PBEsol + Landauer transport gives the CsCl-type RuAl(110) / 4 atomic planes of rock-salt TiN(001) / CsCl-type RuAl(110) junction (stacking sequence from the bottom, 7:10:7 surface-cell match, coherency strain at most 0.9%, relative azimuthal rotation of close-packed rows between neighbours 9° then 9°) (remark: the same calculation in r2SCAN missed its lab check on sharp joins of pure metals; an idealized interface; a lower structure may exist) an area-specific resistance of 4.19 fΩ m², a mean reflection coefficient for electrons of 85.1 % and a conductance per area from the Landauer formula of 0.2031 ×10¹⁵ S/m².